Relaxed structures from a DFT study of the aqueous cleavage of the Si-H bond of SiH(OH)2-H by HF; 3 further explicit waters

They can include metastable forms and fragments. Learned potentials proposed many of the starting structures.

The reactants' complex (1 F, 11 H, 5 O and 1 Si atoms, singlet), relaxed in B3LYP-D4 in a continuum of water:
18
pbc="F F F"
O -1.544 0.432 -1.732
Si -0.312 1.502 -1.535
O 0.262 1.536 0.016
H 0.817 1.171 -2.438
F -0.973 -2.134 -1.156
O 2.209 -0.301 0.589
O -0.038 -1.835 1.009
O -1.33 0.326 1.992
H -1.366 -0.527 -1.585
H -0.894 2.828 -1.816
H 1.02 0.935 0.23
H -0.55 -2.021 -0.185
H 2.797 -0.124 1.342
H 2.799 -0.53 -0.148
H 0.842 -1.405 0.881
H -0.587 -1.123 1.439
H -2.272 0.368 1.763
H -0.882 0.903 1.335

The products' complex (1 F, 11 H, 5 O and 1 Si atoms, singlet), relaxed in B3LYP-D4 in a continuum of water:
18
pbc="F F F"
O -1.485 0.785 -1.884
Si -2.06 0.174 -0.497
O -1.691 1.001 0.847
H -0.223 -1.928 3.049
F -1.437 -1.326 -0.333
O 1.157 0.888 -2.215
O 0.89 1.248 1.465
O 1.586 -0.89 -0.143
H -0.499 0.847 -2.048
H -3.515 0.043 -0.595
H -0.736 1.128 1.119
H 1.061 1.078 2.404
H 1.443 0.539 -3.074
H 1.252 0.464 0.99
H -0.393 -1.321 2.624
H 0.835 -1.508 -0.136
H 1.441 0.216 -1.553
H 2.376 -1.439 -0.021

An intermediate (1 F, 11 H, 5 O and 1 Si atoms, singlet), relaxed in B3LYP-D4 in a continuum of water:
18
pbc="F F F"
O 1.452 -0.861 0.832
Si 2.305 0.276 -0.243
O 0.864 1.176 -0.521
H 3.189 0.758 0.854
F 3.155 1.359 -1.354
O -1.425 0.111 -0.812
O -0.657 -2.175 -0.023
O -3.122 1.161 0.86
H 0.207 -1.773 0.311
H 2.612 -0.858 -1.154
H 0.999 1.924 -1.124
H 1.2 -0.487 1.691
H -0.516 0.594 -0.695
H -2.082 0.503 -0.143
H -1.225 -0.868 -0.538
H -0.41 -2.779 -0.741
H -2.707 1.39 1.708
H -3.839 0.548 1.092

An intermediate (1 F, 11 H, 5 O and 1 Si atoms, singlet), relaxed in B3LYP-D4 in a continuum of water:
18
pbc="F F F"
O 0.682 -0.337 1.049
Si 1.694 0.906 -0.076
O 0.24 1.292 -0.841
H 2.002 1.608 1.186
F 2.631 1.966 -1.035
O -1.645 -0.528 -1.686
O -0.356 -2.418 -0.225
O -1.323 0.813 2.386
H 0.328 -1.16 0.595
H 2.419 -0.301 -0.524
H 0.333 1.984 -1.514
H -0.078 0.061 1.563
H -1.595 -0.578 -2.653
H -0.987 0.162 -1.429
H -0.866 -1.861 -0.868
H 0.301 -2.891 -0.759
H -2.043 1.038 1.774
H -1.737 0.246 3.055
